r2SCAN run on Mg4GaSn [P4/mmm, no. 123] finished: closest Mg–Ga contact distance = 2.81 Å, closest Mg–Sn contact distance = 2.92 Å
r2SCAN run on Zr2CoIrAs2 [Pm, no. 6] finished: closest Co–As contact distance = 2.48 Å, closest Zr–Co contact distance = 2.50 Å, closest Ir–As contact distance = 2.60 Å
r2SCAN run on Mn6CoRh [P4/mmm, no. 123] finished: closest Mn–Co contact distance = 2.58 Å, dNN(Mn–Mn) = 2.58 Å, closest Mn–Rh contact distance = 2.68 Å
r2SCAN run on Li3TbHo2Se6 [C2/m, no. 12] finished: closest Li–Se contact distance = 2.82 Å, closest Ho–Se contact distance = 2.84 Å, closest Tb–Se contact distance = 2.86 Å
r2SCAN run on Ag2CuF5 [Pbam, no. 55] finished: closest Cu–F contact distance = 1.89 Å, closest Ag–F contact distance = 2.28 Å
r2SCAN run on Tl2AcNp3O12 [R-3m, no. 166] finished: closest Np–O contact distance = 1.86 Å, closest Tl–O contact distance = 2.67 Å, closest Ac–O contact distance = 2.77 Å
r2SCAN run on Y4Rh3Ga16 [P4/mmm] finished: closest Rh–Ga contact distance = 2.48 Å, dNN(Ga–Ga) = 2.58 Å, closest Y–Ga contact distance = 3.00 Å
r2SCAN+rVV10 run on RbBaAsS4 [P21/m] finished: closest As–S contact distance = 2.15 Å, closest Ba–S contact distance = 3.13 Å, closest Rb–S contact distance = 3.39 Å
r2SCAN run on KBaAu3H6 [R3, no. 146] finished: closest Au–H contact distance = 1.64 Å, closest Ba–H contact distance = 2.74 Å, closest K–H contact distance = 2.82 Å
r2SCAN run on Ti6BAs2 [P-62m, no. 189] finished: closest Ti–B contact distance = 2.33 Å, closest Ti–As contact distance = 2.62 Å
r2SCAN run on GaTc3O12 [R3c, no. 161] finished: closest Tc–O contact distance = 1.67 Å, closest Ga–O contact distance = 1.95 Å
r2SCAN run on ScFeRuSi2 [I-4m2, no. 119] finished: dNN(Si–Si) = 2.34 Å, closest Fe–Si contact distance = 2.36 Å, closest Ru–Si contact distance = 2.36 Å, closest Sc–Si contact distance = 2.96 Å
r2SCAN+rVV10 run on Rb2CaBe2Se4 [C2/m, no. 12] finished: closest Be–Se contact distance = 2.18 Å, closest Ca–Se contact distance = 2.86 Å, closest Rb–Se contact distance = 3.38 Å
r2SCAN+rVV10 run on K2Cu2MgCl6 [C2/m, no. 12] finished: closest Cu–Cl contact distance = 2.21 Å, closest Mg–Cl contact distance = 2.49 Å, closest K–Cl contact distance = 3.10 Å
r2SCAN run on K3NpV2S6 [C2/m, no. 12] finished: closest V–S contact distance = 2.54 Å, closest Np–S contact distance = 2.70 Å, closest K–S contact distance = 3.06 Å
r2SCAN run on La2Pt8Si [Amm2, no. 38] finished: closest Pt–Si contact distance = 2.27 Å, dNN(Pt–Pt) = 2.67 Å, closest La–Pt contact distance = 3.04 Å
r2SCAN run on Ir2Ge5 [C2/c, no. 15] finished: closest Ir–Ge contact distance = 2.49 Å
r2SCAN+rVV10 run on C16H12ClNO2S [Cc, no. 9] finished: closest C–Cl contact distance = 1.73 Å
r2SCAN run on Ba3Si4 [P4_2/mnm, no. 136] finished: dNN(Si–Si) = 2.39 Å, closest Ba–Si contact distance = 3.29 Å
r2SCAN run on VRuRh2 [P4/mmm, no. 123] finished: dNN(Rh–Rh) = 2.66 Å, closest V–Ru contact distance = 2.66 Å
r2SCAN run on BaCa2LaAu4 [R-3m, no. 166] finished: closest La–Au contact distance = 3.05 Å, closest Ca–Au contact distance = 3.10 Å, closest Ba–Au contact distance = 3.42 Å
r2SCAN+rVV10 run on K2Cu2SeS [Amm2, no. 38] finished: closest Cu–S contact distance = 2.15 Å, closest Cu–Se contact distance = 2.27 Å, closest K–S contact distance = 3.18 Å, closest K–Se contact distance = 3.24 Å
r2SCAN run on Zr6MnAg [I4/mmm] finished: closest Zr–Ag contact distance = 2.94 Å, closest Zr–Mn contact distance = 2.94 Å, dNN(Zr–Zr) = 3.10 Å
r2SCAN+U run on Ac3MnGa2O9 [C2/m, no. 12] finished: closest Ga–O contact distance = 1.92 Å, closest Mn–O contact distance = 1.93 Å, closest Ac–O contact distance = 2.64 Å